Simulation summary

## the transition state of the gas-phase oxidative addition Rh(Me-amd)(CO)2 + HCl → RhH(Me-amd)Cl(CO)2, singlet path; Me-amd: N,N'-dimethylacetamidinate
ωB97X-D3(BJ) results
distance between the Cl and H atoms of the bond being broken: 1.75 Å
Mayer bond order (MBO) of the Cl–H bond being broken: 0.31
r_Rh–Cl (forming bond): 2.56 Å
MBO of the forming Rh–Cl bond: 0.61
r_Rh–H (forming bond): 1.58 Å
MBO of the forming Rh–H bond: 0.61

## the gas-phase oxidative addition Ru(cymene) + HCl → RuH(cymene)Cl, cymene: p-cymene
ωB97X-D3(BJ) results
bond distance d(Cl–H) (reactant 2, reacting bond): 1.28 Å
Mayer bond order in reactant 2 of the Cl–H bond involved in the reaction: 0.99
Hirshfeld partial charge on the Cl atom of the second reactant: -0.13 e

## the reactant complex of the gas-phase oxidative addition Ni(PF3)3 + HCl → NiHCl(PF3)3, singlet
ωB97X-D3(BJ) results
Cl–H distance (bond broken in the reaction): 1.28 Å
chlorine-hydrogen bond order from Mayer analysis for the bond that the reaction breaks: 0.95
Ni–Cl separation for the bond created by the reaction: 2.40 Å
Mayer bond order of the Ni–Cl bond formed in the reaction: 0.35
Ni–H separation for the bond created by the reaction: 2.93 Å
Mayer bond order of the Ni–H bond formed in the reaction: 0.00

## PtCl2(CO)···HCl precursor complex on the gas-phase oxidative-addition pathway to PtHCl3(CO), spin-zero state
ωB97X-D3(BJ) results
Cl–H distance (bond broken in the reaction): 1.30 Å
chlorine-hydrogen bond order from Mayer analysis for the bond that the reaction breaks: 0.90
Pt–Cl separation for the bond created by the reaction: 2.40 Å
Mayer bond order of the Pt–Cl bond formed in the reaction: 0.44
Pt–H separation for the bond created by the reaction: 2.73 Å
Mayer bond order of the Pt–H bond formed in the reaction: 0.00

## vapor-phase oxidative insertion of the acetylacetonate complex Ir(acac) into HCl yielding IrH(acac)Cl, acac: acetylacetonate
ωB97X-D3(BJ) results
Cl–H distance in the product (broken bond): 2.69 Å
product Mayer bond order for the broken chlorine–hydrogen bond: 0.00
Ir-Cl distance in the product (new bond): 2.23 Å
Mayer bond order of the product's new iridium–chlorine bond: 0.99
Ir-H distance in the product (new bond): 1.54 Å
Mayer bond order of the product's new iridium–hydrogen bond: 0.96

## first-order saddle point along the gas-phase oxidative-addition pathway from Ru(CH2CHCHCH2)(CO)2 + HCl to RuH(CH2CHCHCH2)Cl(CO)2, on the singlet potential energy surface
ωB97X-D3(BJ) results
distance between the Cl and H atoms of the bond being broken: 1.63 Å
Mayer bond order (MBO) of the Cl–H bond being broken: 0.38
r_Ru–Cl (forming bond): 2.49 Å
MBO of the forming Ru–Cl bond: 0.60
r_Ru–H (forming bond): 1.66 Å
MBO of the forming Ru–H bond: 0.50

## the transition state of the gas-phase oxidative addition Ru(C6H6) + HCl → RuH(C6H6)Cl, singlet path
ωB97X-D3(BJ) results
remark: spin-contaminated
distance between the Cl and H atoms of the bond being broken: 1.29 Å
Mayer bond order (MBO) of the Cl–H bond being broken: 0.92
r_Ru–Cl (forming bond): 2.55 Å
MBO of the forming Ru–Cl bond: 0.34
r_Ru–H (forming bond): 2.55 Å
MBO of the forming Ru–H bond: 0.04

## reactant complex of the gas-phase oxidative addition Rh(EtCp)(CO) + HCl → RhH(EtCp)Cl(CO), spin-zero state
ωB97X-D3(BJ) results
Cl–H distance (bond broken in the reaction): 1.29 Å
chlorine-hydrogen bond order from Mayer analysis for the bond that the reaction breaks: 0.94
Rh–Cl separation for the bond created by the reaction: 2.42 Å
Mayer bond order of the Rh–Cl bond formed in the reaction: 0.41
Rh–H separation for the bond created by the reaction: 3.01 Å
Mayer bond order of the Rh–H bond formed in the reaction: 0.00